{"compound": "Sr7Pt4Ag2Sb6Cl2", "space_group": "R-3m", "method": "r²SCAN+rVV10", "weighted surface energy γ̄ (Wulff shape) [J/m2]": 0.42, "largest {hkl} Wulff area fraction [%]": 68, "flatness of the Wulff construction": 3.93, "elongation ratio of the Wulff shape": 1, "sphericity of the Wulff shape": 0.66, "nanoparticle formation energy (size 5 nm) [eV atom⁻¹]": -1.117}
{"compound": "CsTb3Ni2Cu6Si6As2", "space_group": "P-4m2", "method": "DFT (r2SCAN)", "weighted surface energy γ̄ (Wulff shape) [J/m2]": 0.66, "largest {hkl} Wulff area fraction [%]": 64, "flatness of the Wulff construction": 3.67, "elongation ratio of the Wulff shape": 1, "sphericity of the Wulff shape": 0.71, "nanoparticle formation energy (size 5 nm) [eV atom⁻¹]": -0.486}
{"compound": "LiTa6Nb12C15S6", "space_group": "P-31m", "method": "DFT (r2SCAN)", "weighted surface energy γ̄ (Wulff shape) [J/m2]": 0.59, "largest {hkl} Wulff area fraction [%]": 76, "flatness of the Wulff construction": 6.28, "elongation ratio of the Wulff shape": 1, "sphericity of the Wulff shape": 0.54, "nanoparticle formation energy (size 5 nm) [eV atom⁻¹]": -0.727}
{"compound": "trigonal Sr₅Ir₂O₉", "space_group": "P321", "method": "DFT (r2SCAN)", "weighted surface energy γ̄ (Wulff shape) [J/m2]": 0.94, "largest {hkl} Wulff area fraction [%]": 60, "flatness of the Wulff construction": 1, "elongation ratio of the Wulff shape": 1.82, "sphericity of the Wulff shape": 0.89, "nanoparticle formation energy (size 5 nm) [eV atom⁻¹]": -2.166}
{"compound": "tetragonal PrRuGe", "space_group": "P4/nmm", "system": "face: (0 0 1)", "method": "DFT (r2SCAN)", "weighted surface energy γ̄ (Wulff shape) [J/m2]": 0.93, "largest {hkl} Wulff area fraction [%]": 49, "flatness of the Wulff construction": 2.43, "elongation ratio of the Wulff shape": 1, "sphericity of the Wulff shape": 0.82, "nanoparticle formation energy (size 5 nm) [eV atom⁻¹]": -0.523}
{"compound": "orthorhombic CdSnAs₂", "space_group": "Pbam", "method": "DFT (PBEsol)", "weighted surface energy γ̄ (Wulff shape) [J/m2]": 0.32, "largest {hkl} Wulff area fraction [%]": 52}
{"compound": "monoclinic Hf₁₆Ta₂CdGa₄C₁₂Bi₄", "space_group": "P2/m", "method": "r²SCAN+rVV10", "weighted surface energy γ̄ (Wulff shape) [J/m2]": 0.47, "largest {hkl} Wulff area fraction [%]": 83, "flatness of the Wulff construction": 9.05, "elongation ratio of the Wulff shape": 1, "sphericity of the Wulff shape": 0.46}
{"compound": "rhombohedral CuTaO₃", "space_group": "R3̄c", "method": "r²SCAN+U", "remark": "with most of the surface rearranged", "weighted surface energy γ̄ (Wulff shape) [J/m2]": 0.99, "largest {hkl} Wulff area fraction [%]": 29, "flatness of the Wulff construction": 1, "elongation ratio of the Wulff shape": 1.05, "sphericity of the Wulff shape": 0.96, "nanoparticle formation energy (size 5 nm) [eV atom⁻¹]": -2.277}
{"compound": "orthorhombic BaCl₂", "method": "r²SCAN+rVV10", "weighted surface energy γ̄ (Wulff shape) [J/m2]": 0.43, "largest {hkl} Wulff area fraction [%]": 22, "flatness of the Wulff construction": 1.08, "elongation ratio of the Wulff shape": 1.03, "sphericity of the Wulff shape": 0.96, "nanoparticle formation energy (size 5 nm) [eV atom⁻¹]": -2.932}
{"compound": "rhombohedral SrZr₃N₄", "space_group": "R3̄m", "method": "DFT (r2SCAN)", "weighted surface energy γ̄ (Wulff shape) [J/m2]": 1.20, "largest {hkl} Wulff area fraction [%]": 77, "flatness of the Wulff construction": 1.2, "elongation ratio of the Wulff shape": 1, "sphericity of the Wulff shape": 0.84, "nanoparticle formation energy (size 5 nm) [eV atom⁻¹]": -1.616}
{"compound": "monoclinic Li₅Be₄Mo₈Si₁₂N₃₂", "space_group": "C2/m", "method": "r²SCAN+rVV10", "weighted surface energy γ̄ (Wulff shape) [J/m2]": 0.99, "largest {hkl} Wulff area fraction [%]": 78, "flatness of the Wulff construction": 6.21, "elongation ratio of the Wulff shape": 1.04, "sphericity of the Wulff shape": 0.55, "nanoparticle formation energy (size 5 nm) [eV atom⁻¹]": -0.968}
{"compound": "GaGe3", "space_group": "I-42d", "system": "face: (0 0 1)", "method": "r²SCAN+rVV10", "remark": "with most of the surface rearranged", "weighted surface energy γ̄ (Wulff shape) [J/m2]": 0.84, "largest {hkl} Wulff area fraction [%]": 52, "flatness of the Wulff construction": 1.07, "elongation ratio of the Wulff shape": 1, "sphericity of the Wulff shape": 0.94, "nanoparticle formation energy (size 5 nm) [eV atom⁻¹]": 0.242}